Task: estimate the DFT-r2SCAN result for CsBMo2O8 [P-3m1] (remark: doubtful: it includes the strain energy of another functional's geometry).
Answer: energy of formation -2.0 eV/atom

Q: What does DFT-PBE give for Sb2RuAlO6 [C2/m]?
A: The density of states within about 0.2 eV of the Fermi level is 0.349 states/eV per atom, the spin polarisation near the Fermi level is -20.05 % and the largest spin moment on one atom is 0.398 μB.

Task: estimate the DFT (LDA) result for Ga4SeS3 [P3m1].
Answer: volume 22 Å³/atom

Q: What does SevenNet-0+D3(BJ) (machine-learned potential) give for K5LiS6 [Amm2] (remark: doubtful: it relaxed to a cell whose proportions differ from the given one's by over 8%)?
A: The volume is 27 Å³/atom.

Task: estimate the DFT-r2SCAN result for Sm [P6_3/mmc].
Answer: net moment 6.7 μB/atom

Task: estimate the DFT-PBE result for Ba2SnPbO6 [P4/mmm].
Answer: density 7.461 g/cm³, mean distance to the nearest neighbour 2.281 Å, lattice constant a 6.030 Å, lattice constant c 4.264 Å and mean distance from the Sn site to its 6 nearest neighbours 2.095 Å

Task: estimate the SCAN result for Bi2TiAlO6 [P4/mmm].
Answer: density of states within about 0.2 eV of the Fermi level 0.284 states/eV per atom

Task: estimate the r2SCAN+D3(BJ) result for Sc2InN3 [P-3m1] (-2% strain applied along the [0001] axis).
Answer: mean electron mass 0.55 m_e

Q: What does PET-OMAD-S (machine-learned potential) give for a sheet of GeP (+0.5% biaxial strain in its plane)?
A: The energy relative to the unstrained cell is 0.378 meV/atom and the mean in-plane stress, positive in tension is 0.375 N/m.

Q: What does DFT-PBEsol give for CdZnAsI [R3m]?
A: The lowest optical phonon at the zone centre (negative if imaginary) is 36.52 cm⁻¹.

Q: What does DFT-PBEsol give for InGaO3 [R32] ((10-10) in-plane biaxial strain of +3%, no out-of-plane cell relaxation)?
A: The calculated smallest direct gap is 1.277 eV.
In experiments on unstrained InGaO3 (β-Ga2O3 type, C2/m), the band gap is 3.3 eV (approximate).

Task: estimate the SevenNet-0 (machine-learned potential) result for TaVN2 [P-6] (remark: without LO-TO splitting).
Answer: top optical phonon 582 cm-1

Task: estimate the LAK result for Ba2SbVO6 [Fm-3m].
Answer: density of states within about 0.2 eV of the Fermi level 0.531 states/eV per atom, spin polarisation near the Fermi level 100 % and largest spin moment on one atom 1.874 μB

Q: What does DFT-PBEsol give for In4NPSb2 [R3m]?
A: The density is 5.760 g/cm³, the mean distance to the nearest neighbour is 2.506 Å, the lattice constant a is 4.196 Å, the lattice constant c is 42.42 Å and the mean distance from the In site to its first shell of neighbours is 2.581 Å.

Q: What does DFT-PBEsol give for Ti3Si3N8 [R3]?
A: The hole mass (harmonic mean over directions) is 1.600 m_e.

Q: What does SevenNet-l3i5 (machine-learned potential) give for CaPbSn2O6 [Pmm2]?
A: The energy of formation is -1.7 eV/atom.